Calculated properties

Li₄MnCu₄P in P4/n was studied in r²SCAN, where its density equals 4.75 g/cm³, its energy above competing phases equals 229 meV/atom, its cohesive energy equals 2.97 eV/atom and its states at Fermi level equals 0.22 per eV per atom.
LuWN3 in Pna21 was studied in r2SCAN+rVV10, where its density equals 11.51 g/cm³, its energy above competing phases equals -55 meV/atom and its cohesive energy equals 6.71 eV/atom.
Within r²SCAN, Mg₂CoNi₃ in P6₃/mmc is found to have a density of 6.07 g/cm³, an energy above competing phases of 11 meV/atom, a cohesive energy of 3.80 eV/atom and a states at Fermi level of 0.69 per eV per atom.
In the lab, AgI (F-43m) shows a density of 5.683 g/cm³ (miersite (α), 303 K). zinc blende silver monoiodide was studied in r2SCAN+D4, where its density equals 5.58 g/cm³ and its energy above competing phases equals 10 meV/atom.
Ti₄VN₅ in I4/mmm (no spin) was studied in r²SCAN, where its density equals 5.57 g/cm³, its cohesive energy equals 6.52 eV/atom and its states at Fermi level equals 0.457 per eV per atom.
TlAtF₆ in P3m1 was studied in r²SCAN, where its density equals 5.24 g/cm³ and its energy above competing phases equals 10 meV/atom.
Within r²SCAN, Ni₅PtAl₄ in R3̄m (no spin) is found to have a density of 8.25 g/cm³, a cohesive energy of 4.94 eV/atom and a states at Fermi level of 0.53 per eV per atom.
CdBe₄Te₅ in I4̄ was studied in r²SCAN, where its density equals 5.27 g/cm³, its energy above competing phases equals 26 meV/atom and its cohesive energy equals 3.22 eV/atom.
GdRhBi in Pnma was studied in r²SCAN, where its density equals 11.39 g/cm³, its energy above competing phases equals 20 meV/atom, its cohesive energy equals 4.70 eV/atom and its states at Fermi level equals 0.55 per eV per atom.
VReCl₆ in R3̄ was studied in r2SCAN+U, where its density equals 4.23 g/cm³ and its energy above competing phases equals 95 meV/atom.
Rb2NiPtF6 in P4/mmm was studied in r2SCAN+U, where its density equals 5.92 g/cm³ and its energy above competing phases equals 183 meV/atom.
BaZnAl in Pnma was studied in r2SCAN+rVV10, where its density equals 4.96 g/cm³, its energy above competing phases equals 61 meV/atom, its cohesive energy equals 2.78 eV/atom and its states at Fermi level equals 0.70 per eV per atom.
Within r²SCAN, rubidium fluoroborate (RbBF₄) in R3m is found to have a density of 3.06 g/cm³, an energy above competing phases of 23 meV/atom and a cohesive energy of 4.97 eV/atom.
Within r²SCAN, Li₄SmHgTl₄ in P4/m is found to have a density of 9.05 g/cm³, an energy above competing phases of 39 meV/atom and a states at Fermi level of 0.43 per eV per atom.
YCo₂Al₅ in Immm was studied in r²SCAN, where its density equals 4.41 g/cm³, its cohesive energy equals 4.38 eV/atom and its states at Fermi level equals 0.541 per eV per atom.
Within r²SCAN, La2HgSb4 in P-4m2 is found to have a density of 7.52 g/cm³, an energy above competing phases of 3 meV/atom, a cohesive energy of 3.53 eV/atom and a states at Fermi level of 0.36 per eV per atom.